Simulation summary

* bare Ir(111), ordered monolayer of the amine C12H27N (R-NH2 → RNH2*, R = dodecyl), 4.49 molecules per nm², 2 per cell: BEEF-vdW on rev-vdW-DF2 geometries (remark: not checked against measurements; a thicker slab probably binds a little more strongly) monolayer formation energy per molecule from the uncoated substrate and the vapor (negative values favorable) -1.40 eV
* bare WC(0001), ending in W, ordered monolayer of the carboxylic acid C9H18O2 (R-COOH → RCOO* + ½ H2, R = octyl), 3.9 molecules per nm², 2 per cell: BEEF-vdW on rev-vdW-DF2 geometries (remark: not checked against measurements; a carboxylate has bent over, and binds through its carbon too) monolayer formation energy per molecule from the uncoated substrate and the vapor (negative values favorable) -1.93 eV
* clean Rh(111), ordered monolayer of the alkyne C10H18 (R-C≡CH → RCC* + ½ H2, R = octyl), 4.02 molecules per nm², 1 per cell: rev-vdW-DF2 (remark: not checked against measurements) monolayer formation energy per molecule from the uncoated substrate and the vapor (negative values favorable) -2.65 eV, reaction energy per unit area relative to the uncoated surface and gas-phase molecules (negative = favorable) -10.7 eV/nm², work function Φ of the uncoated substrate 5.46 eV
* bare θ-TaN(0001), ending in Ta, ordered monolayer of the carboxylic acid C13H26O2 (R-COOH → RCOO* + ½ H2, R = dodecyl), 3.84 molecules per nm², 2 per cell: optB88-vdW on rev-vdW-DF2 geometries (remark: not checked against measurements; the uncoated surface has a lower, rebuilt form; a carboxylate has bent over, and binds through its carbon too) monolayer formation energy per molecule from the uncoated substrate and the vapor (negative values favorable) -4.59 eV
* clean GaN(10-10) surface, ordered monolayer of the sulfonic acid C10H5F17O3S (R-SO3H → RSO3* + H*, R = 1H,1H,2H,2H-perfluorodecyl, H* on a surface anion), 2.43 molecules per nm², 2 per cell: BEEF-vdW on rev-vdW-DF2 geometries (remark: not checked against measurements) monolayer formation energy per molecule from the uncoated substrate and the vapor (negative values favorable) -4.26 eV
* clean Ru(0001), ordered monolayer of the carboxylic acid C19H38O2 (R-COOH → RCOO* + ½ H2, R = octadecyl), 5.29 molecules per nm², 1 per cell: r2SCAN+rVV10 on rev-vdW-DF2 geometries (remark: not checked against measurements) monolayer formation energy per molecule from the uncoated substrate and the vapor (negative values favorable) -2.80 eV, work function Φ of the uncoated substrate 5.16 eV
* clean rutile TiO₂ (110) surface, ordered monolayer of the alcohol C12H26O (R-OH → RO* + H*, R = dodecyl, H* on a surface anion), 5.23 molecules per nm², 2 per cell: rev-vdW-DF2 (remark: not checked against measurements; sensitive to the slab's thickness; not every molecule is bonded to the surface; protons moved, so the layer isn't quite the equation's product) monolayer formation energy per molecule from the uncoated substrate and the vapor (negative values favorable) -1.84 eV, reaction energy per unit area relative to the uncoated surface and gas-phase molecules (negative = favorable) -9.6 eV/nm²
* clean Cu(100), ordered monolayer of the alcohol C4H10O (R-OH → RO* + ½ H2, R = butyl), 4.51 molecules per nm², 2 per cell: rev-vdW-DF2 (remark: not checked against measurements) monolayer formation energy per molecule from the uncoated substrate and the vapor (negative values favorable) -0.70 eV, reaction energy per unit area relative to the uncoated surface and gas-phase molecules (negative = favorable) -3.1 eV/nm², work function Φ of the uncoated substrate 4.81 eV
* clean Ni(111), ordered monolayer of the phosphonic acid C10H6F17O3P (R-PO(OH)2 → RPO3H* + ½ H2, R = 1H,1H,2H,2H-perfluorodecyl), 2.4 molecules per nm², 1 per cell: rev-vdW-DF2 (remark: not checked against measurements) monolayer formation energy per molecule from the uncoated substrate and the vapor (negative values favorable) -2.03 eV, reaction energy per unit area relative to the uncoated surface and gas-phase molecules (negative = favorable) -4.9 eV/nm², work function Φ of the uncoated substrate 5.36 eV
* (111) face of Ge with one Ge–H bond per top-layer atom, ordered monolayer of the alkene C14H28 (Ge-H* + R-CH=CH2 → Ge-CH2CH2R*, R = dodecyl), 3.61 molecules per nm², 1 per cell: r2SCAN+rVV10 on rev-vdW-DF2 geometries (remark: not checked against measurements) monolayer formation energy per molecule from the uncoated substrate and the vapor (negative values favorable) -2.38 eV
* clean RuAl(110) surface, ordered monolayer of the carboxylic acid C13H26O2 (R-COOH → RCOO* + ½ H2, R = dodecyl), 5.32 molecules per nm², 2 per cell: rev-vdW-DF2 (remark: not checked against measurements; r2SCAN+rVV10's magnetism here may be an artefact) monolayer formation energy per molecule from the uncoated substrate and the vapor (negative values favorable) -2.30 eV, reaction energy per unit area relative to the uncoated surface and gas-phase molecules (negative = favorable) -12.2 eV/nm², work function Φ of the uncoated substrate 4.94 eV
* clean Au(111), ordered monolayer of the carboxylic acid C12H25NO2 (R-COOH → RCOO* + ½ H2, R = 11-aminoundecyl), 5.49 molecules per nm², 2 per cell: BEEF-vdW on rev-vdW-DF2 geometries (remark: not checked against measurements; without the herringbone reconstruction) monolayer formation energy per molecule from the uncoated substrate and the vapor (negative values favorable) -0.02 eV, work function Φ of the uncoated substrate 5.37 eV